Computed values

When K9Hg5TlTe5 (I-4, no. 82) is calculated with r2SCAN meta-GGA, the ρ is 5.16 g/cc, the E_compound − E_competing phases is 16 meV atom⁻¹ and the atomization energy per atom is 2.02 eV per atom.

When KBF4 (P2_13, no. 198) is calculated with r2SCAN meta-GGA, the theoretical E_g is 8.86 eV.

When Ti3Os2Cd2 (I4/mmm) is calculated with r2SCAN meta-GGA (remark: the magnetic order is undecided), the highest magnetic moment on any atom is 0.32 Bohr magnetons, the magnetic polarization J is 0.00 T, the absolute spin polarisation at the Fermi level is 0.00 % and the energy gain of the FM state over the most stable alternative spin configuration is -1 meV per magnetic atom.

When TiTaW3Cd (P4/nmm) is calculated with r2SCAN meta-GGA, the V/N is 17.1 Å3/atom.